Simulation summary

r²SCAN predicts that the (100) surface of MgSc2O4 (No. 227) has an adsorption energy of whole H2 in r2SCAN of -0.12 eV.

r²SCAN gives the (10-12) surface of TlBa2RhNb2O9 (P-3m1) an adsorption energy of whole H2 in r2SCAN of -0.52 eV.

r²SCAN predicts that the (001) surface of NaMo2O5 (No. 2) has an adsorption energy of whole H2 in r2SCAN of -0.07 eV.

r²SCAN predicts that the (100) surface of Rh4Zr3Te4 (No. 121) has an adsorption energy of whole H2 in r2SCAN of -0.71 eV.

r²SCAN predicts that the (11-26) surface of Ni9Zn2Ga6Al (R-3) has an adsorption energy of whole H2 in r2SCAN of -0.15 eV.

r²SCAN predicts that the (0001) surface of NiCu4Zn (No. 174) has an adsorption energy of whole H2 in r2SCAN of -0.39 eV.

r²SCAN gives the (011) surface of Co3GeAs2 (No. 62) an adsorption energy of whole H2 in r2SCAN of -0.30 eV.

r²SCAN predicts that the (111) surface of B-Ta2O5 (No. 15) has an adsorption energy of whole H2 in r2SCAN of -0.15 eV.